First-principles data

Task: estimate the r2SCAN+rVV10 with HSE06 band edges result for BiTaO4(010) [Pnna] contacted by CrB4(100) [Pnnm] (remark: this method failed a lab check: a barrier's change between two metals on one substrate).
Answer: n-type barrier height 1.32 eV and p-type barrier height 2.89 eV

Q: What does r2SCAN+rVV10 with HSE06 band edges give for Fm-3m Ag(111) on Pnnm CaBr2(110) (remark: this method failed a lab check: a barrier's change between two metals on one substrate)?
A: The n-type barrier height is 2.16 eV and the p-type barrier height is 3.73 eV.

Q: What does r2SCAN+rVV10 with HSE06 band edges give for InGa3N4(010) [Cm] [wurtzite (11-20)] contacted by NiSi2(110) [Fm-3m] (remark: this method failed a lab check: a barrier's change between two metals on one substrate)?
A: The n-type barrier height is -0.0867 eV and the p-type barrier height is 2.27 eV.

Q: What does r2SCAN with HSE06 band edges give for Ag on ZnS(110) (remark: this method failed a lab check: a barrier's change between two contacts on one III–V crystal; this method failed a lab check: a barrier's change between two nitrides or other such compounds on Si or Ge)?
A: The n-type barrier height is 1.61 eV and the p-type barrier height is 1.75 eV.
Experimentally, Ag on ZnS has a Schottky barrier for electrons of 1.65 eV (300 K, vacuum cleaved, photoresponse).

Q: What does r2SCAN+rVV10 with HSE06 band edges give for C(100) [Fd-3m] contacted by NbRh3(100) [Pm-3m] (remark: this method failed a lab check: a barrier's change between two metals on one substrate)?
A: The n-type barrier height is 4.39 eV and the p-type barrier height is 0.917 eV.

Q: What does r2SCAN+rVV10 with HSE06 band edges give for Sb2Se3(101) [Pnma] contacted by Ti2AlC(0001) [P6_3/mmc] (remark: this method failed a lab check: a barrier's change between two metals on one substrate)?
A: The n-type barrier height is 0.620 eV and the p-type barrier height is 0.721 eV.

Q: What does r2SCAN+rVV10 with HSE06 band edges give for Fd-3m YPt2(110) on Fm-3m GeTe(111), fit 2 (remark: this method failed a lab check: a barrier's change between two metals on one substrate)?
A: The n-type barrier height is 0.362 eV and the p-type barrier height is -0.0808 eV.

Task: estimate the r2SCAN+rVV10 with HSE06 band edges result for PbTiO3(100) [Pm-3m] contacted by ScPt3(100) [Pm-3m] (remark: this method failed a lab check: a barrier's change between two metals on one substrate).
Answer: n-type barrier height 0.375 eV and p-type barrier height 2.33 eV

Q: What does r2SCAN with HSE06 band edges give for Ca on a CdSe(0001) substrate (remark: this method failed a lab check: a barrier's change between two contacts on one III–V crystal; this method failed a lab check: a barrier's change between two nitrides or other such compounds on Si or Ge)?
A: The n-type barrier height is -0.506 eV and the p-type barrier height is 1.92 eV.

Q: What does r2SCAN+rVV10 with HSE06 band edges give for MgTi2O5(001) [Cmcm] contacted by Re(0001) [P6_3/mmc] (remark: this method failed a lab check: a barrier's change between two metals on one substrate)?
A: The n-type barrier height is 0.698 eV and the p-type barrier height is 3.75 eV.

Task: estimate the r2SCAN+rVV10 with HSE06 band edges result for AlInN2(010) [Pmc2_1] [wurtzite (10-10)] contacted by Nb(110) [Im-3m], fit 4 (remark: this method failed a lab check: a barrier's change between two metals on one substrate).
Answer: n-type barrier height 0.475 eV and p-type barrier height 2.04 eV

Task: estimate the r2SCAN+rVV10 with HSE06 band edges result for I-4 Ni3P(110) on Pa-3 PtAs2(100) (remark: this method failed a lab check: a barrier's change between two metals on one substrate).
Answer: n-type barrier height 0.300 eV

Task: estimate the r2SCAN+rVV10 with HSE06 band edges result for orthorhombic perovskite-structured LaScO3(001) covered by NiAl(110).
Answer: n-type barrier height 2.14 eV

Q: What does r2SCAN+rVV10 with HSE06 band edges give for BaTiO3(100) [P4mm] contacted by Y3Ge5(001) [Fdd2] (remark: this method failed a lab check: a barrier's change between two metals on one substrate)?
A: The n-type barrier height is 0.227 eV and the p-type barrier height is 3.06 eV.

Task: estimate the r2SCAN+rVV10 with HSE06 band edges result for GdAlO3(001) [Pnma] contacted by Mo2B(101) [I4/mcm] (remark: this method failed a lab check: a barrier's change between two metals on one substrate; 4f levels left out).
Answer: n-type barrier height 2.96 eV and p-type barrier height 3.88 eV

Task: estimate the r2SCAN+rVV10 with HSE06 band edges result for AlSb(110) [F-43m] contacted by NbSe2(0001) [P6_3/mmc] (remark: this method failed a lab check: a barrier's change between two metals on one substrate).
Answer: n-type barrier height 0.600 eV and p-type barrier height 0.954 eV

Q: What does r2SCAN+rVV10 with HSE06 band edges give for WSe2(0001) [P6_3/mmc] contacted by SrSn2As2(0001) [R-3m] (remark: this method failed a lab check: a barrier's change between two metals on one substrate)?
A: The n-type barrier height is 0.268 eV and the p-type barrier height is 1.15 eV.

Q: What does r2SCAN+rVV10 with HSE06 band edges give for ZrO2(100) [P4_2/nmc] contacted by V2AlC(0001) [P6_3/mmc], fit 2 (remark: this method failed a lab check: a barrier's change between two metals on one substrate)?
A: The n-type barrier height is 1.21 eV and the p-type barrier height is 4.48 eV.

Task: estimate the r2SCAN with HSE06 band edges result for Li on an AlGaAs2(001) substrate (remark: this method failed a lab check: a barrier's change between two contacts on one III–V crystal; this method failed a lab check: a barrier's change between two nitrides or other such compounds on Si or Ge).
Answer: n-type barrier height 0.101 eV and p-type barrier height 1.64 eV

Task: estimate the r2SCAN+rVV10 with HSE06 band edges result for Ba3As2O8(01-12) [R-3m] contacted by Nb(110) [Im-3m] (remark: this method failed a lab check: a barrier's change between two metals on one substrate).
Answer: n-type barrier height 1.57 eV and p-type barrier height 4.70 eV

Task: estimate the r2SCAN+rVV10 with HSE06 band edges result for Sr3V2O8(0001) [R-3m] contacted by Au(111) [Fm-3m] (remark: this method failed a lab check: a barrier's change between two metals on one substrate).
Answer: n-type barrier height 3.61 eV and p-type barrier height 1.62 eV

Task: estimate the r2SCAN+rVV10 with HSE06 band edges result for ScBO3(10-14) [R-3c] contacted by Mo3Ge(100) [Pm-3n] (remark: this method failed a lab check: a barrier's change between two metals on one substrate).
Answer: n-type barrier height 1.81 eV and p-type barrier height 4.51 eV

Task: estimate the r2SCAN+rVV10 with HSE06 band edges result for P6/mmm YCu5(10-10) on C2/c Ta2O5(100) (remark: this method failed a lab check: a barrier's change between two metals on one substrate).
Answer: n-type barrier height 0.374 eV and p-type barrier height 4.31 eV

Task: estimate the r2SCAN+rVV10 with HSE06 band edges result for AuI(001) [P4_2/ncm] contacted by Cu(110) [Fm-3m], fit 2 (remark: this method failed a lab check: a barrier's change between two metals on one substrate).
Answer: n-type barrier height 1.13 eV and p-type barrier height 0.969 eV